Computed values

formula, symmetry, case, functional, remark, defect formation energy [eV]
Ba3SnO, "Imma, No. 74", "neutral barium vacancy defect (12-fold site), 30-atom cell, from the pure elements", MS-B86bl, doubtful: it includes the strain energy of another functional's geometry, 1.5
TiPtNiZn, "I-4m2, No. 119", "neutral titanium-on-zinc antisite, 32-atom cell, from the pure elements", HSE06, doubtful: it includes the strain energy of another functional's geometry, 0.7
MgGa2, "Fd-3m, No. 227", "neutral magnesium vacancy defect, 48-atom cell, Ga-rich", vdW-DF2, -, 0.2
BaRh3Ge2, "Imma, No. 74", "neutral rhodium vacancy defect (site 1 of 2), 36-atom cell, from the pure elements", HSE06, doubtful: it includes the strain energy of another functional's geometry, 1.6